DFT results

Measurements on Zn2SnO4 (Fd-3m) find an ionisation energy of 7.94 eV. the (110) orthorhombic Zn2SnO4 surface (Cmmm, #65) (4.8 Å film) was studied in LDA, where its IP equals 6.68 eV.

A sheet of rhombohedral CaMgP2Se6 (R3, #146) (2 layers) was studied in r2SCAN+D3(BJ), where its IP equals 6.49 eV.

the (001) orthorhombic EuHfS3 surface (Pnma, #62) (12.9 Å film) was studied in PBEsol, where its IP equals 4.23 eV.

The (010) surface of Si2GeSn (Fmm2) (14.5 Å film, hydrogen-capped) was studied in HSE06, where its IP equals 4.59 eV.

Within r2SCAN+rVV10, the (010) surface of AuAlS2 (P2/c) (14.1 Å film) is found to have an IP of 5.45 eV.

Within LDA, the (110) surface of Ge2STe (P21/m) (6.6 Å film) is found to have an IP of 5.22 eV.

Within r2SCAN+D3(BJ), the (100) surface of Cs2ReFBr5 (I4mm) (14.9 Å film) (remark: not the ground state) is found to have an IP of 5.89 eV.

Within r2SCAN+D3(BJ), a sheet of Ta2W2S7Se (Cm) (2 layers) (remark: doubtful) is found to have an IP of 5.85 eV.